{"formula": "ZrPd2P2", "sg": "P-3m1", "case": "neutral P-on-Pd antisite, 30-atom cell", "xc": "r²SCAN+SOC", "D(E) averaged from about 0.4 eV below to about 0.4 eV above EF [states/eV per atom]": 0.461}
{"formula": "Au2Al", "sg": "I41/amd", "xc": "r²SCAN", "D(E) averaged from about 0.4 eV below to about 0.4 eV above EF [states/eV per atom]": 0.287}
{"formula": "β1-Cu3Al", "sg": "Fm-3m", "case": "substitutional Au impurity at the Cu site (next to 8 Cu), site fraction 1/24", "xc": "r²SCAN+SOC", "D(E) averaged from about 0.4 eV below to about 0.4 eV above EF [states/eV per atom]": 0.264}
{"formula": "Zr2AgSe4", "sg": "I41/amd", "case": "substitutional Sb impurity at the Ag site, site fraction 1/4", "xc": "GFN1-xTB (tight binding)", "D(E) averaged from about 0.4 eV below to about 0.4 eV above EF [states/eV per atom]": 1.958}